Simulation summary

We ran DFT-PBE on a 2D sheet of niobium tungsten sulfide (NbW2S6) (in-plane strain: +2%, biaxial) and found that its WF is 5.81 eV. When a sheet of FeSe (+3% biaxial strain in its plane) is calculated with PW91+SOC (remark: doubtful), the WF is 4.54 eV. We ran DFT-PBEsol on a 2D sheet of Nb2Se2STe (remark: doubtful) and found that its WF is 5.32 eV. We ran DFT-PBEsol on a 2D sheet of ordered MnSe0.5Te0.5 (remark: doubtful) and found that its WF is 4.56 eV. When a 2D sheet of vanadium tin selenide (VSnSe4) is calculated with WC, the WF is 5.44 eV. When a 2D sheet of iron(II) sulfide (in-plane uniaxial ε = +1.5%, ⊥ shortest lattice translation, other dimensions kept constant) is calculated with DFT-r2SCAN, the WF is 4.92 eV. When a sheet of MoReS4 is calculated with DFT-PBEsol, the WF is 4.52 eV. When a 2D sheet of ZrSeTe is calculated with DFT-PBEsol (remark: doubtful), the WF is 4.97 eV. When a 2D sheet of neodymium lanthanum selenide (NdLaSe6) is calculated with DFT (LDA) (remark: doubtful), the WF is 5.86 eV. When a 2D sheet of vanadium diselenide is calculated with HSEsol (remark: doubtful: this k-mesh is coarse for a metal), the WF is 4.93 eV. We ran DFT-PBEsol on a sheet of ZrSnTe4 (+3.2% biaxial strain in its plane) and found that its WF is 5.44 eV. When a 2D sheet of ordered W0.5Mo0.5S2 is calculated with DFT-PBEsol, the WF is 5.67 eV. We ran DFT-PBE on a 2D sheet of tungsten rhenium sulfide (WReS4) and found that its WF is 4.31 eV. We ran DFT (LDA) on a 2D sheet of SnVS2Se2 and found that its WF is 5.78 eV. We ran DFT-PBEsol on a 2D sheet of tungsten platinum sulfide (WPtS4) (remark: doubtful) and found that its WF is 4.74 eV. When a 2D sheet of HfGe3Se6S2 is calculated with DFT (LDA), the WF is 6.03 eV.